Calculated properties

| Compound | Space group | Method | Result |
|---|---|---|---|
| Bi4SeS2 | #166 | r2SCAN+rVV10 | signed spin polarisation of the current (majority +, minority −) 0.00 %; √⟨v_F²⟩ 4.18 10⁵ m/s; lowest Drude plasma frequency in any crystal direction 0.84 eV; ρλ product 126.9 10⁻¹⁶ Ω m²; ρ0λ along the optimal transport axis 97.8 10⁻¹⁶ Ω m²; resistivity × electron MFP, worst axis 314.1 10⁻¹⁶ Ω m² |
| Ag5B3 | #140 | DFT-r2SCAN | signed spin polarisation of the current (majority +, minority −) 0.00 %; lowest Drude plasma frequency in any crystal direction 2.77 eV; largest principal value of the plasma frequency tensor 3.57 eV; ρλ product 27.6 10⁻¹⁶ Ω m²; ρ0λ along the optimal transport axis 23.1 10⁻¹⁶ Ω m²; resistivity × electron MFP, worst axis 45.1 10⁻¹⁶ Ω m² |
| Ni3Sb2Te2 | #8 | r2SCAN+rVV10 | signed spin polarisation of the current (majority +, minority −) 0.00 %; √⟨v_F²⟩ 5.50 10⁵ m/s; lowest Drude plasma frequency in any crystal direction 2.99 eV; ρλ product 15.7 10⁻¹⁶ Ω m²; ρ0λ along the optimal transport axis 12.8 10⁻¹⁶ Ω m²; resistivity × electron MFP, worst axis 28.8 10⁻¹⁶ Ω m² |
| fluorite-type CoSi2 | Fm-3m | DFT-r2SCAN | signed spin polarisation of the current (majority +, minority −) 0.00 %; lowest Drude plasma frequency in any crystal direction 6.54 eV; largest principal value of the plasma frequency tensor 6.54 eV; ρλ product 9.3 10⁻¹⁶ Ω m²; ρ0λ along the optimal transport axis 9.3 10⁻¹⁶ Ω m²; resistivity × electron MFP, worst axis 9.3 10⁻¹⁶ Ω m² |
| Ti4Ni3 | #148 | DFT-r2SCAN | signed spin polarisation of the current (majority +, minority −) 0.00 %; lowest Drude plasma frequency in any crystal direction 1.66 eV; largest principal value of the plasma frequency tensor 2.72 eV; ρλ product 20.7 10⁻¹⁶ Ω m²; ρ0λ along the optimal transport axis 12.2 10⁻¹⁶ Ω m²; resistivity × electron MFP, worst axis 31.6 10⁻¹⁶ Ω m² |
| Sc2BiSe | #166 | DFT-r2SCAN | signed spin polarisation of the current (majority +, minority −) 0.00 %; lowest Drude plasma frequency in any crystal direction 2.89 eV; largest principal value of the plasma frequency tensor 3.97 eV; ρλ product 18.3 10⁻¹⁶ Ω m²; ρ0λ along the optimal transport axis 15.6 10⁻¹⁶ Ω m²; resistivity × electron MFP, worst axis 28.3 10⁻¹⁶ Ω m² |
| Y4As3 | #166 | r2SCAN+rVV10 | signed spin polarisation of the current (majority +, minority −) 0.00 %; √⟨v_F²⟩ 3.66 10⁵ m/s; lowest Drude plasma frequency in any crystal direction 1.09 eV; ρλ product 39.4 10⁻¹⁶ Ω m²; ρ0λ along the optimal transport axis 28.8 10⁻¹⁶ Ω m²; resistivity × electron MFP, worst axis 149.1 10⁻¹⁶ Ω m² |
| Hf3MoC4 | #166 | DFT-r2SCAN | signed spin polarisation of the current (majority +, minority −) 0.00 %; lowest Drude plasma frequency in any crystal direction 2.81 eV; largest principal value of the plasma frequency tensor 2.85 eV; ρλ product 28.8 10⁻¹⁶ Ω m²; ρ0λ along the optimal transport axis 27.3 10⁻¹⁶ Ω m²; resistivity × electron MFP, worst axis 32.3 10⁻¹⁶ Ω m² |
| C14 MoBe2 | P63/mmc | r2SCAN+rVV10 | signed spin polarisation of the current (majority +, minority −) 0.00 %; √⟨v_F²⟩ 4.08 10⁵ m/s; lowest Drude plasma frequency in any crystal direction 3.34 eV; ρλ product 15.5 10⁻¹⁶ Ω m²; ρ0λ along the optimal transport axis 11.3 10⁻¹⁶ Ω m²; resistivity × electron MFP, worst axis 18.9 10⁻¹⁶ Ω m² |
| CaAg2In | #225 | DFT-r2SCAN | signed spin polarisation of the current (majority +, minority −) 0.00 %; lowest Drude plasma frequency in any crystal direction 6.42 eV; largest principal value of the plasma frequency tensor 6.42 eV; ρλ product 11.6 10⁻¹⁶ Ω m²; ρ0λ along the optimal transport axis 11.6 10⁻¹⁶ Ω m²; resistivity × electron MFP, worst axis 11.6 10⁻¹⁶ Ω m² |
| monoclinic TaS3 | #11 | r2SCAN+rVV10 | signed spin polarisation of the current (majority +, minority −) 0.00 %; √⟨v_F²⟩ 5.63 10⁵ m/s; lowest Drude plasma frequency in any crystal direction 0.23 eV; ρλ product 64.0 10⁻¹⁶ Ω m²; ρ0λ along the optimal transport axis 22.0 10⁻¹⁶ Ω m²; plasma frequency ωp along a 0.58 eV |
| Sc2GeTe | #166 | DFT-r2SCAN | signed spin polarisation of the current (majority +, minority −) 0.00 %; lowest Drude plasma frequency in any crystal direction 2.07 eV; largest principal value of the plasma frequency tensor 2.23 eV; ρλ product 60.0 10⁻¹⁶ Ω m²; ρ0λ along the optimal transport axis 57.7 10⁻¹⁶ Ω m²; resistivity × electron MFP, worst axis 65.3 10⁻¹⁶ Ω m² |
| Ca4Cu3Ga | #25 | r2SCAN+rVV10 | signed spin polarisation of the current (majority +, minority −) 0.00 %; √⟨v_F²⟩ 4.63 10⁵ m/s; lowest Drude plasma frequency in any crystal direction 2.92 eV; ρλ product 17.3 10⁻¹⁶ Ω m²; ρ0λ along the optimal transport axis 12.8 10⁻¹⁶ Ω m²; resistivity × electron MFP, worst axis 27.6 10⁻¹⁶ Ω m² |
| Y2ZnTe | #63 | DFT-r2SCAN | signed spin polarisation of the current (majority +, minority −) 13 %; lowest Drude plasma frequency in any crystal direction 1.70 eV; largest principal value of the plasma frequency tensor 3.29 eV; ρλ product 23.8 10⁻¹⁶ Ω m²; ρ0λ along the optimal transport axis 17.2 10⁻¹⁶ Ω m²; resistivity × electron MFP, worst axis 54.0 10⁻¹⁶ Ω m² |
| Y2Mg3 | #139 | DFT-r2SCAN | signed spin polarisation of the current (majority +, minority −) 0.00 %; lowest Drude plasma frequency in any crystal direction 2.90 eV; largest principal value of the plasma frequency tensor 3.95 eV; ρλ product 21.8 10⁻¹⁶ Ω m²; ρ0λ along the optimal transport axis 18.5 10⁻¹⁶ Ω m²; resistivity × electron MFP, worst axis 34.3 10⁻¹⁶ Ω m² |
| LuRu6P4 | #187 | DFT-r2SCAN | signed spin polarisation of the current (majority +, minority −) 0.00 %; lowest Drude plasma frequency in any crystal direction 2.24 eV; largest principal value of the plasma frequency tensor 4.36 eV; ρλ product 19.8 10⁻¹⁶ Ω m²; ρ0λ along the optimal transport axis 10.1 10⁻¹⁶ Ω m²; resistivity × electron MFP, worst axis 38.5 10⁻¹⁶ Ω m² |
| Mg2NiZn3 | #166 | DFT-r2SCAN | signed spin polarisation of the current (majority +, minority −) 0.00 %; lowest Drude plasma frequency in any crystal direction 5.33 eV; largest principal value of the plasma frequency tensor 5.85 eV; ρλ product 12.6 10⁻¹⁶ Ω m²; ρ0λ along the optimal transport axis 11.7 10⁻¹⁶ Ω m²; resistivity × electron MFP, worst axis 14.9 10⁻¹⁶ Ω m² |
| LiLa3Ti4O12 | #8 | r2SCAN+rVV10 | signed spin polarisation of the current (majority +, minority −) 0.00 %; √⟨v_F²⟩ 2.69 10⁵ m/s; lowest Drude plasma frequency in any crystal direction 0.59 eV; ρλ product 36.0 10⁻¹⁶ Ω m²; ρ0λ along the optimal transport axis 24.7 10⁻¹⁶ Ω m²; resistivity × electron MFP, worst axis 223.4 10⁻¹⁶ Ω m² |
| MoSn2 | #180 | r2SCAN+rVV10 | signed spin polarisation of the current (majority +, minority −) 0.00 %; √⟨v_F²⟩ 3.55 10⁵ m/s; lowest Drude plasma frequency in any crystal direction 1.52 eV; ρλ product 30.8 10⁻¹⁶ Ω m²; ρ0λ along the optimal transport axis 24.4 10⁻¹⁶ Ω m²; resistivity × electron MFP, worst axis 65.5 10⁻¹⁶ Ω m² |
| BaLaPb6 | #123 | DFT-r2SCAN | signed spin polarisation of the current (majority +, minority −) 0.00 %; lowest Drude plasma frequency in any crystal direction 5.46 eV; largest principal value of the plasma frequency tensor 5.84 eV; ρλ product 13.8 10⁻¹⁶ Ω m²; ρ0λ along the optimal transport axis 12.7 10⁻¹⁶ Ω m²; resistivity × electron MFP, worst axis 14.5 10⁻¹⁶ Ω m² |
| Zr2NTe | #160 | DFT-r2SCAN | signed spin polarisation of the current (majority +, minority −) 0.00 %; lowest Drude plasma frequency in any crystal direction 4.36 eV; largest principal value of the plasma frequency tensor 4.47 eV; ρλ product 13.9 10⁻¹⁶ Ω m²; ρ0λ along the optimal transport axis 13.0 10⁻¹⁶ Ω m²; resistivity × electron MFP, worst axis 14.4 10⁻¹⁶ Ω m² |
| InSn4Bi | #12 | DFT-r2SCAN | signed spin polarisation of the current (majority +, minority −) 0.00 %; lowest Drude plasma frequency in any crystal direction 7.24 eV; largest principal value of the plasma frequency tensor 8.99 eV; ρλ product 9.0 10⁻¹⁶ Ω m²; ρ0λ along the optimal transport axis 7.9 10⁻¹⁶ Ω m²; resistivity × electron MFP, worst axis 12.0 10⁻¹⁶ Ω m² |
| V2NiGa | #71 | DFT-r2SCAN | signed spin polarisation of the current (majority +, minority −) 0.00 %; lowest Drude plasma frequency in any crystal direction 2.51 eV; largest principal value of the plasma frequency tensor 4.64 eV; ρλ product 12.7 10⁻¹⁶ Ω m²; ρ0λ along the optimal transport axis 8.2 10⁻¹⁶ Ω m²; resistivity × electron MFP, worst axis 34.7 10⁻¹⁶ Ω m² |
| MgAu2 | #62 | r2SCAN+rVV10 | signed spin polarisation of the current (majority +, minority −) 0.00 %; √⟨v_F²⟩ 11.05 10⁵ m/s; lowest Drude plasma frequency in any crystal direction 6.73 eV; ρλ product 11.8 10⁻¹⁶ Ω m²; ρ0λ along the optimal transport axis 11.2 10⁻¹⁶ Ω m²; resistivity × electron MFP, worst axis 12.3 10⁻¹⁶ Ω m² |